Calculated properties

[HSE06-D3(BJ)//r2SCAN+rVV10] surface-chlorinated (-111)-oriented monoclinic HfO2 carrying 2.3 terminally bound and 6.9 bridge-bonded Cl per nm², reaction Cl* + Hf(MeCp)2Me(OMe) → OMe* + Hf(MeCp)2MeCl (Hf(MeCp)2Me(OMe) = methoxo(methyl)bis(methylcyclopentadienyl)hafnium), lateral cell area: 1.31 nm² (remark: r2SCAN+rVV10 missed its lab check on barriers; includes the strain of a crowded layer): activation energy from the adsorbed state = 2.01 eV, TS energy relative to separated reactants = 1.06 eV
[transition-state theory on r2SCAN+rVV10] bare Ru(0001) surface, reaction [C4H11O3Si]H* + Hf(NMe2)4 → [C4H11O3Si]Hf(NMe2)3* + HNMe2 (Hf(NMe2)4 = tetrakis(dimethylamido)hafnium) at a full inhibitor layer of butyltrihydroxysilane (bound by Si(nBu)(OH)3 → SiC4H11O3* + ½ H2; 5.1 per nm²), 1.57 nm² periodic slab, gas held at 10 Pa (remark: not checked against measurements; a product has no bond to the surface, and might desorb; an unconfirmed saddle; the separated products may be too high; with estimated vibrations): log10 of net reaction events per site per second at 150 °C, disregarding competing reactions = -17.1, log10 of net reaction events per site per second at 250 °C, disregarding competing reactions = -15.1, log10 of net reaction events per site per second at 350 °C, disregarding competing reactions = -13.7
[transition-state theory on ωB97M-V//r2SCAN+rVV10] amorphous SiO2 with 4.1 OH per nm², reaction O-[C3H9Si]* + Ta(NtBu)(NMe2)3 → O-Ta(NtBu)(NMe2)2* + [C3H9Si]NMe2 (Ta(NtBu)(NMe2)3 = (tert-butylimido)tris(dimethylamido)tantalum) at a full inhibitor layer of (dimethylamino)trimethylsilane (bound by SiMe3(NMe2) + H* → SiC3H9* + C2H7N; 2.8 per nm²), less one molecule per cell,, 1.45 nm² cell, gas at 10 Pa (remark: not checked against measurements; from a constrained structure, not a true saddle; one patch of a glass that a learned potential made; the slab has a lower form; the true top may be higher; with estimated vibrations): log10 of net reaction events per site per second at 150 °C, disregarding competing reactions = -13.5, log10 of net reaction events per site per second at 250 °C, disregarding competing reactions = -11.6, log10 of net reaction events per site per second at 350 °C, disregarding competing reactions = -10.3
[transition-state theory on optB88-vdW//r2SCAN+rVV10] pristine TiN(100), reaction Ru(acac)2(CO)2 → C12H13O6Ru* + H* (by C-H scission, with the H going to the surface's N; Ru(acac)2(CO)2 = bis(acetylacetonato)dicarbonylruthenium) at a full inhibitor layer of butanethiol (bound by BuSH → C4H9S* + ½ H2; 5.6 per nm²), 1.78 nm² periodic slab, gas held at 10 Pa (remark: not checked against measurements; from a constrained structure, not a true saddle; the inhibitors move aside, over an unknown barrier; the reference layer relaxed to a lower form; with estimated vibrations): E_a(from adsorbed state, 250 °C) in the Arrhenius rate law = 5.23 eV, log10[k(250 °C)/s⁻¹] for the adsorbed precursor state reacting = -40.6, log10 of the probability of reaction per gas-surface collision at 250 °C = -54.2
[rev-vdW-DF2//r2SCAN+rVV10] bare W(110) surface, reaction MoF6 → MoF5* + F* at a full inhibitor layer of butanal (bound by butanal → C4H7O* + ½ H2; 4.0 per nm²), lateral cell area: 1.48 nm² (remark: not checked against measurements; from a constrained structure, not a true saddle; the top may be a constrained point on the way into the layer): TS energy relative to separated reactants = -0.24 eV, shift of the transition-state energy by the inhibitor, inhibited less uninhibited surface, each at its best site = 2.37 eV